crystal; symmetry; case; experiment; functional; result
nickel monoboride; P21/m; -; NiB (CrB type, Cmcm): density = 7.13 g/cm³; r²SCAN; "lattice parameter a 2.919 angstrom; unit-cell parameter b 2.962 angstrom; cell parameter along the c axis 3.934 angstrom; ρ 7.308 g/cc; average nearest-neighbour interatomic distance 1.934 angstrom; average distance from Ni to its 7 nearest neighbors 2.143 angstrom"
ordered Ga0.25Al0.75N; C2/m; P = 4 GPa; -; r²SCAN; "lattice parameter a 9.534 angstrom; unit-cell parameter b 2.874 angstrom; cell parameter along the c axis 4.980 angstrom; ρ 5.108 g/cc; average nearest-neighbour interatomic distance 2.015 angstrom; minimum first-shell distance around Ga 2.061 angstrom"
ZnBeSeTe; Pmm2; +1.2% uniaxial deformation along [001]; -; r²SCAN; "lattice parameter a 3.963 angstrom; unit-cell parameter b 3.994 angstrom; cell parameter along the c axis 5.753 angstrom; ρ 5.124 g/cc; average nearest-neighbour interatomic distance 2.388 angstrom; minimum first-shell distance around Te 2.446 angstrom"
ordered In0.25Ga0.75P0.5As0.5; P3m1; P = 4 GPa; -; r²SCAN; "lattice parameter a 3.930 angstrom; cell parameter along the c axis 13.02 angstrom; ρ 5.110 g/cc; average nearest-neighbour interatomic distance 2.380 angstrom"
ScFeAu4; P4/mmm; -; -; r²SCAN; "lattice parameter a 3.448 angstrom; cell parameter along the c axis 8.695 angstrom; ρ 14.27 g/cc; average nearest-neighbour interatomic distance 2.796 angstrom; average distance from Fe to its 10 nearest neighbors 2.806 angstrom"
ordered Hg0.5Zn0.5Se; Cm; P = 1 GPa; -; r²SCAN; "lattice parameter a 13.76 angstrom; unit-cell parameter b 4.133 angstrom; cell parameter along the c axis 7.253 angstrom; ρ 6.919 g/cc; average nearest-neighbour interatomic distance 2.494 angstrom; minimum first-shell distance around Hg 2.647 angstrom"
InCuIrHf; F-43m; -; -; r²SCAN; "lattice parameter a 6.438 angstrom; ρ 13.67 g/cc; average nearest-neighbour interatomic distance 2.788 angstrom"
Ru3Ta2La; P4/mmm; -; -; r²SCAN; "lattice parameter a 3.157 angstrom; cell parameter along the c axis 10.79 angstrom; ρ 12.41 g/cc; average nearest-neighbour interatomic distance 2.733 angstrom; average distance from Ta to its 8 nearest neighbors 2.699 angstrom"